Computed values

Cu$_3$AgNb$_4$O$_{12}$ (space group P1, triclinic), at 7.5 GPa
functional: DFT (r2SCAN)
lattice constant a: 5.159 Å
lattice constant b: 5.561 Å
lattice constant c: 7.628 Å
density: 6.557 g/cm³
mean distance to the nearest neighbour: 1.927 Å
shortest distance from O to its first shell of neighbours: 1.869 Å

Zr$_2$CuAsP (space group P3m1, trigonal), at 10 GPa
functional: DFT (r2SCAN)
lattice constant a: 3.809 Å
lattice constant c: 12.88 Å
density: 7.219 g/cm³
mean distance to the nearest neighbour: 2.445 Å
shortest distance from Cu to its first shell of neighbours: 2.200 Å
longest distance from Cu to its first shell of neighbours: 2.201 Å